Calculated properties

CrPt2In (P4/mmm), -1.2% biaxial strain in the (001) plane by r²SCAN => lattice strain Δd/d0 of the (001) planes 1.393 %
PbBa₂S₃ (P3̄m1, no. 164), P3m1 order with 17% unlike pairs by PBEsol => energy relative to the P3̄m1 ordering with 33% unlike pairs 0.633 meV atom⁻¹
CaTeO₄ (I4₁/a, no. 88) by r²SCAN (remark: doubtful) => harmonic mean of the directional hole effective masses 2.119 m_0
Pd₄Mo₄VTi₃ (P1̄, no. 2) by PBEsol => bulk modulus B 208 GPa
Sn₂ZrS₄Se₂ (Cm, no. 8), +2.4% uniaxial strain along [010], other dimensions held by PET-OMat-S+D3(BJ) (machine-learned potential) => E(ε) − E(0) 4.692 meV atom⁻¹, uniaxial normal stress (compression negative) 2.617 GPa
Sr2Pt3LiSn4 (P-4m2), on the lattice of Sr2Pt3CuSn4 by PBEsol (remark: doubtful) => DOS within ~0.2 eV of EF 0.449 states/eV per atom
FePTe (P2₁/c, no. 14) by r²SCAN (remark: doubtful: two programs disagree under PBEsol) => harmonic mean of the directional hole effective masses 1.069 m_0
Ta₃Hf₂N₄ (P3̄m1, no. 164) by PET-OMat-S (machine-learned potential) => mean atomic volume 12 Å3/atom
Au₃W (Pmmn, no. 59), -0.75% uniaxial strain along [010] by HSE12 => calculated Eg 0.0 eV
Cr₃Sn₂S₈ (C2/m, no. 12) by HSE06 => calculated Eg 0.0 eV
InBa₅ (P4/mmm, no. 123) by TPSS (remark: doubtful: it includes the strain energy of another functional's geometry) => formation energy per atom -0.1 eV atom⁻¹
Ni₃Ru₃Co (Imm2, no. 44) by PET-OMat-S (machine-learned potential) => shear modulus (VRH average) 107.8 GPa, E_Hill 277.9 GPa, Poisson's ratio (Hill) 0.289, aggregate compressional wave velocity VP 5.894 km s⁻¹, polycrystalline shear wave velocity 3.209 km s⁻¹, Debye temperature from elastic wave velocities 462.9 K
Fe₃MnHf₄ (P4/mmm, no. 123) by r2SCAN+SOC => net magnetic moment μ 0.1 μB per atom
RhCo (P4/nmm, no. 129) by MACE-MPA-0 (machine-learned potential) => elastic constant C44 153.8 GPa, Poisson's ratio (Hill) 0.287, aggregate compressional wave velocity VP 6.077 km s⁻¹, polycrystalline shear wave velocity 3.321 km s⁻¹, Debye temperature from elastic wave velocities 471.4 K
CuP₂MoSe₆ (C2, no. 5) by optPBE-vdW => net magnetic moment μ 0.3 μB per atom
Sn₂Ge₂SeSTe₂ (Pm, no. 6), at 1 GPa by PBEsol => mean atomic volume 25 Å3/atom
HgNaS (C2/m, no. 12) by PET-MAD-S 1.6 (machine-learned potential) => mean atomic volume 27 Å3/atom
NbHfO₄ (I4̄m2, no. 119) by SCAN => DOS within ~0.2 eV of EF 0.826 states/eV per atom
AgNSiO (Cmcm, no. 63) by LDA => mean atomic volume 15 Å3/atom
La2Ir3CuGa4 (P-4m2) by optPBE-vdW => mean atomic volume 19 Å3/atom
PtBaN (P4₂/mmc, no. 131), +4.5% shear strain between [100] and [001] by r²SCAN => average nearest-neighbor distance 2.227 angstrom, smallest first-neighbour distance of nitrogen 1.931 angstrom, maximum distance from N to its first-shell neighbors 1.931 angstrom
ZnHg3STe3 (Pmm2) by PBEsol => reflectance R at λ = 589 nm 37.87 %, 589 nm refractive index 3.407, optical constant k at λ = 589 nm 1.585, 193 nm refractive index 1.403, optical constant k at λ = 193 nm 2.224
Ta₂Ge (I4/mmm, no. 139) by PBEsol => elastic constant C13 123.4 GPa, elastic constant C33 395.4 GPa, elastic constant C44 84.89 GPa, Poisson's ratio (Hill) 0.291, aggregate compressional wave velocity VP 4.770 km s⁻¹, polycrystalline shear wave velocity 2.589 km s⁻¹
Ni₂Fe₅ (C2/m, no. 12) by PBEsol+SOC => DOS within ~0.2 eV of EF 1.028 states/eV per atom, largest single-site spin moment (m_max) 2.556 μB, magnitude of the largest atomic orbital magnetic moment 0.049 μB
CH₄ (I4̄3m, no. 217) by PET-MAD-S 1.6+D3(BJ) (machine-learned potential) => mean atomic volume 9 Å3/atom
valentinite (Sb₂O₃) by PBEsol => lowest q = 0 optical phonon frequency ν_opt (minus sign if imaginary) 27.01 cm⁻¹, relative permittivity εr (electronic contribution, averaged over directions) 5.728, orientationally averaged refractive index in the long-wavelength limit 2.393; vs expt.: refractive index 2.35 (orthorhombic, at 589 nm)
ordered SnSe₀.₅Te₀.₅, 2D form, -1.2% biaxial strain in its plane by HSE06 => calculated Eg 0.7 eV
Bi₂CuF₈ (C2/m, no. 12) by PBEsol (remark: doubtful) => unit-cell parameter a 14.96 angstrom
Cd₃Mg₂SeTe₄ (I4mm, no. 107) by HSE06 (remark: doubtful: the average over energy may be far from the value at the Fermi level itself, and can even change the other way) => DOS within ~0.2 eV of EF 0.159 states/eV per atom
Pd₄Pt₃Fe₈Mn (P4mm, no. 99), on the lattice of MnFe8Co3Pd4 by PBEsol => DOS within ~0.4 eV of EF 0.935 states/eV per atom, spin polarization around the Fermi energy -29.35 %, shear modulus (VRH average) 124.8 GPa, E_Hill 328.5 GPa, elastic constant C11 452.2 GPa, elastic constant C12 166.8 GPa
Au₃Ag₂MgLi (C2, no. 5) by MACE-MPA-0 (machine-learned potential) => mean atomic volume 19 Å3/atom
W₂NbS₃Te₃ (Cm, no. 8) by mBEEF => DOS within ~0.2 eV of EF 0.386 states/eV per atom